{"formula": "reaction SiHI(a) → SiH(a) + I(a) on PtSi(011), Si termination, b < a < c axis convention", "xc": "rev-vdW-DF2", "remark": "not checked against measurements", "reaction energy at infinite separation of the adsorbed species [eV]": -0.41}
{"formula": "Cu(111) (clean surface)", "case": "reaction SiH2I2 → SiHI2* + H* at a full inhibitor layer of aniline (bound by aniline → C6H6N* + ½ H2; 5.4 per nm²), less one molecule per cell,, supercell area of 1.48 nm²", "xc": "r2SCAN+rVV10", "remark": "not checked against measurements", "reaction energy with the products still adsorbed, referenced to the separated reactants [eV]": -0.62}
{"formula": "CCHCHCHCHCC* dissociation to CCHCHCCHCC* + H* at the (10-15) surface of ruthenium", "xc": "r2SCAN+rVV10//rev-vdW-DF2", "remark": "not checked against measurements", "reaction energy at infinite separation of the adsorbed species [eV]": -0.49}
{"formula": "CH3CHO* dissociation to CH3CO* + H* at the (110) surface of tungsten", "xc": "r2SCAN+rVV10//rev-vdW-DF2", "remark": "not checked against measurements", "reaction energy at infinite separation of the adsorbed species [eV]": -0.77}
{"formula": "decomposition of adsorbed SiH2Cl to adsorbed SiHCl and adsorbed H on silicon-terminated TiSi(210) (indexed with b < c < a)", "xc": "rev-vdW-DF2", "remark": "not checked against measurements", "reaction energy at infinite separation of the adsorbed species [eV]": 0.09}
{"formula": "a-Si3N4 surface bearing 4.3 NH2 groups and 4.3 NH groups per nm²", "case": "reaction N-H* + Ru(chd)(CO)3 → N-Ru(CO)3(chd·H)* (Ru(chd)(CO)3 = tricarbonyl(1,3-cyclohexadiene)ruthenium), supercell area of 1.16 nm²", "xc": "r2SCAN+rVV10", "remark": "not checked against measurements; its edge-sharing tetrahedra may be unusually reactive; one patch of a glass that a learned potential made; the slab has a lower form", "reaction energy with the products still adsorbed, referenced to the separated reactants [eV]": 0.52}
{"formula": "monoclinic HfO2(001) with a bridging hydroxyl coverage of 7.6 OH/nm²", "case": "reaction O-H* + (O)2Hf(NMe2)2* → (O)3Hf(NMe2)* + HNMe2 (later ligand exchange; following O-H* + Hf(NMe2)4 → O-Hf(NMe2)3* + HNMe2 and then O-H* + O-Hf(NMe2)3* → (O)2Hf(NMe2)2* + HNMe2; the grafted Hf is bonded to three O of the surface), surface supercell of 1.06 nm²", "xc": "r2SCAN+rVV10", "remark": "not checked against measurements; may be largely strain", "reaction energy with products at infinite separation [eV]": 0.85, "ΔEr to the adsorbed product state, prior to desorption [eV]": -0.36, "desorption energy of the gaseous product [eV]": 1.21}
{"formula": "C6* (chain) → CCCCC* + C* on Rh(211)", "case": "chain-C6: a chain of bare carbon atoms", "xc": "RPBE//rev-vdW-DF2", "remark": "not checked against measurements", "reaction energy at infinite separation of the adsorbed species [eV]": -0.28}
{"formula": "amorphous TiO2 surface bearing 4.1 OH groups per nm²", "case": "reaction MoCl5 → MoCl4* + Cl* at a full inhibitor layer of bis(dimethylamino)dimethylsilane (bound by SiMe2(NMe2)2 + H* → SiC4H12N* + C2H7N; 2.0 per nm²), less one molecule per cell,, supercell area of 1.46 nm²", "xc": "rev-vdW-DF2//r2SCAN+rVV10", "remark": "not checked against measurements; a product has no bond to the surface, and might desorb; one patch of a glass that a learned potential made", "reaction energy with the products still adsorbed, referenced to the separated reactants [eV]": -1.52}
{"formula": "N(CH3)2* + H2O* → HN(CH3)2* + OH* on Mo(110)", "xc": "rev-vdW-DF2", "remark": "not checked against measurements", "reaction energy at infinite separation of the adsorbed species [eV]": -0.69}
{"formula": "Si(100)-(2×1):H with one H on each dimer atom", "case": "etch step (*Si)2SiCl2 → the surface without it + SiCl2(g) (SiCl2 leaving; once the site has reacted with 1 HCl), cell area 1.18 nm²", "xc": "HSE06-D3(BJ)//r2SCAN+rVV10", "remark": "not checked against measurements", "reaction energy with the products still adsorbed [eV]": 3.14}
{"formula": "SiOCH model surface of methylated a-SiO2 (2.8 Si-CH3/nm², 1.4 OH/nm²)", "case": "reaction OH* + PhPO3H2 → C6H6O3P* + H2O (PhPO3H2 = phenylphosphonic acid), supercell area of 1.45 nm²", "xc": "optB88-vdW//r2SCAN+rVV10", "remark": "not checked against measurements; one patch of a glass that a learned potential made; the slab may have a lower form", "net reaction energy with reactants and products at infinite separation [eV]": -0.71}
{"formula": "elementary step MoCl5(ads) + Si(ads) → MoCl4(ads) + SiCl(ads) on the Si-terminated (110) surface of Mo5Si3", "xc": "optB88-vdW//rev-vdW-DF2", "remark": "this method puts whole depositions too far uphill; a bond is so stretched that an adsorbate may be little more than its pieces", "reaction energy at infinite separation of the adsorbed species [eV]": -1.07}
{"formula": "CHNH* dissociation to CNH* + H* at the (111) surface of iridium", "xc": "RPBE//rev-vdW-DF2", "remark": "not checked against measurements", "reaction energy at infinite separation of the adsorbed species [eV]": -0.06}
{"formula": "dissociation of adsorbed SiH2I2 into adsorbed SiHI2 and adsorbed H on the Ru/Si-terminated (110) surface of CsCl-type RuSi", "xc": "RPBE//rev-vdW-DF2", "remark": "not checked against measurements", "reaction energy at infinite separation of the adsorbed species [eV]": -0.22}
{"formula": "SiI(a) → I(a) + Si(a) on the NbSi2(10-12) surface terminated by Si", "xc": "optB88-vdW//rev-vdW-DF2", "remark": "not checked against measurements; a pose with a barely broken bond is lower", "reaction energy at infinite separation of the adsorbed species [eV]": -0.29}
{"formula": "splitting of surface-bound SiH3Cl into surface-bound SiH2Cl and one hydrogen adatom on the silicon/titanium-terminated (131) face of C54 TiSi2 (a-axis shortest, c-axis longest)", "xc": "r2SCAN+rVV10//rev-vdW-DF2", "remark": "not checked against measurements", "reaction energy at infinite separation of the adsorbed species [eV]": -0.38}
{"formula": "amorphous InGaZnO4 with 6.9 OH groups per square nanometer", "case": "reaction O-H* + O-GaMe2* → (O)2GaMe* + CH4 (later ligand exchange; following O-H* + GaMe3 → O-GaMe2* + CH4; the grafted Ga is bonded to two O of the surface), surface supercell of 1.16 nm²", "xc": "rev-vdW-DF2//r2SCAN+rVV10", "remark": "not checked against measurements; one patch of a glass that a learned potential made", "reaction energy to separated products at the most favourable site found [eV]": 0.20}
{"formula": "Pt(111) (clean surface)", "case": "reaction hexyne → C6H9* + H* (by C-H scission; hexyne = 3-hexyne), supercell area of 1.07 nm²", "xc": "optB88-vdW//r2SCAN+rVV10", "remark": "not checked against measurements; its electronic state is in doubt", "energy of the adsorbed products relative to the separated reactants, with surface annealing [eV]": -2.60}
{"formula": "reaction Ru(acac)2* + H* → Ru(acac)* + Hacac* on Al-terminated RuAl(100)", "case": "Hacac: acetylacetone (enol), acac: acetylacetonate", "xc": "r2SCAN+rVV10//rev-vdW-DF2", "remark": "this method puts whole depositions too far uphill", "reaction energy at infinite separation of the adsorbed species [eV]": 0.61}
{"formula": "clean (110) surface of NiAl", "case": "reaction aniline → NHPh* + H* (by N-H scission), supercell area of 0.92 nm²", "xc": "rev-vdW-DF2//r2SCAN+rVV10", "remark": "not checked against measurements", "reaction energy with the products still adsorbed, referenced to the separated reactants [eV]": -0.75}
{"formula": "phosphosilicate glass with one P to eight Si (modelled as Si32P4O74)", "case": "reaction P=O + HF → P(F)-OH of one molecule with one P=O bond, lowest found in a search over such bonds", "xc": "rev-vdW-DF2 on r2SCAN+rVV10 geometries", "remark": "the same calculation in r2SCAN+rVV10 missed its lab check on reaction energies; the glass is a bond-switching model", "net reaction energy E_rxn (reference: molecule in vacuum and empty glass matrix, negative values favorable) [eV]": -0.32}
{"formula": "Cl-terminated Si(001)-2×1 (except at the reaction site)", "case": "reaction CH3* + H* → CH4(g) (recombinative desorption) at the two atoms of one dimer (Si-CH3 and Ge-H), simulation cell of area 2.36 nm²", "xc": "HSE06-D3(BJ)//r2SCAN+rVV10", "remark": "not checked against measurements; other bonds change too; the surface rearranged as it relaxed", "reaction energy ΔE with the products at infinite separation [eV]": 1.69, "reaction energy (to the adsorbed products, before desorption) [eV]": 1.42, "desorption energy of the gas-phase product [eV]": 0.26}
{"formula": "H loss from CH4* to give CH3* and H* on the Si-terminated (10-11) facet of hexagonal-phase MoSi2", "xc": "RPBE//rev-vdW-DF2", "remark": "not checked against measurements", "reaction energy at infinite separation of the adsorbed species [eV]": -0.06}